DFT results

1. SiC (carborundum) [#216], under negative hydrostatic pressure: r2SCAN stiffness of the softest long-wavelength acoustic wave (at 12% mean linear strain) 91.4 GPa
2. ZrN [Fm-3m], in tension along [111], other stresses relaxed: r2SCAN (remark: past the first instability in r2SCAN) stiffness of the softest long-wavelength acoustic wave (at 20% tensile strain) 11.4 GPa, stiffness of the softest long-wavelength acoustic wave (at 22.5% tensile strain) -13.8 GPa, stiffness of the softest long-wavelength acoustic wave (at 25% tensile strain) -38.2 GPa, stiffness of the softest long-wavelength acoustic wave (at 37.5% tensile strain) -127.2 GPa